Calculated properties

With HSE06 on r²SCAN geometries, we obtain for an In atom (bonded to 6 O; 2.56 Å from the defect) at interstitial H (charge +1; as a hydroxyl; nearest metals Zn at 2.3 Å, Zn at 2.5 Å, In at 2.5 Å, In at 2.6 Å and In at 2.8 Å) in amorphous-phase InGaZnO4 (remark: such values missed their lab check, which had only other elements; a learned potential made the glass) a ¹¹⁵In quadrupolar coupling constant C_Q of 300 MHz.
Calculations on an In atom (bonded to 5 O; to 6 O without the defect; 2.41 Å from the defect) at an O vacancy (charge +2; the missing O was bonded to 2 In and 1 Zn; nearest metals In at 2.2 Å, Zn at 2.4 Å, In at 2.4 Å, In at 3.1 Å and Zn at 3.2 Å) in a-InGaZnO (In:Ga:Zn = 2:1:1) with HSE06 on r²SCAN geometries (remark: such values missed their lab check, which had only other elements; a learned potential made the glass) yield a ¹¹⁵In quadrupolar coupling constant C_Q of -169 MHz.
Calculations on an In atom (bonded to 5 O; 3.84 Å from the defect) at an O vacancy holding one H (charge +1; as H on metal; the missing O was bonded to 3 In and 1 Zn; nearest metals In at 1.9 Å, Zn at 2.0 Å, In at 2.5 Å, In at 3.1 Å and Zn at 3.5 Å) in a-InGaZnO (In:Ga:Zn = 4:2:3) with LAK on r²SCAN geometries (remark: such values missed their lab check, which had only other elements; a learned potential made the glass) yield a ¹¹⁵In quadrupolar coupling constant C_Q of 264 MHz.
With r²SCAN with semicore states, we obtain for an In atom (bonded to 5 O at 2.10 to 2.19 Å) in a-InGaZnO (In:Ga:Zn = 10:1:1) (sample 2, generated by quenching, no defect introduced) (remark: such values missed their lab check, which had only other elements; a learned potential made the glass) a ¹¹⁵In quadrupolar coupling constant C_Q of 165 MHz.
With HSE06 on r²SCAN geometries, we obtain for an In atom (bonded to 5 O; 2.56 Å from the defect) at interstitial H (charge +1; as a hydroxyl; nearest metals In at 2.4 Å, In at 2.6 Å, In at 2.7 Å, Zn at 2.7 Å and In at 3.1 Å) in a-InGaZnO (In:Ga:Zn = 4:1:1) (remark: such values missed their lab check, which had only other elements; a learned potential made the glass; the sign means little, as η is near 1) a ¹¹⁵In quadrupolar coupling constant C_Q of -70 MHz.
With r²SCAN with semicore states, we obtain for an In atom (bonded to 6 O at 2.10 to 2.21 Å) in amorphous In-Ga-Zn oxide (In:Ga:Zn = 1:2:1) (defect-free, quenched sample 2) (remark: such values missed their lab check, which had only other elements; a learned potential made the glass; the sign means little, as η is near 1) a ¹¹⁵In quadrupolar coupling constant C_Q of 79 MHz.
With r²SCAN with semicore states, we obtain for an In atom (bonded to 5 O at 2.09 to 2.22 Å) in amorphous In-Ga-Zn oxide (In:Ga:Zn = 5:1:3) (defect-free, quenched sample 3) (remark: such values missed their lab check, which had only other elements; a learned potential made the glass; the sign means little, as η is near 1) a ¹¹⁵In quadrupolar coupling constant C_Q of -167 MHz.
Calculations on an In atom (bonded to 5 O; to 4 O without the defect; 2.67 Å from the defect) at interstitial H (charge +1; as a hydroxyl; nearest metals Zn at 2.5 Å, Zn at 2.5 Å, In at 2.7 Å, Zn at 2.7 Å and In at 3.0 Å) in a-InGaZnO (In:Ga:Zn = 2:1:3) with LAK on r²SCAN geometries (remark: such values missed their lab check, which had only other elements; a learned potential made the glass) yield a ¹¹⁵In quadrupolar coupling constant C_Q of -240 MHz.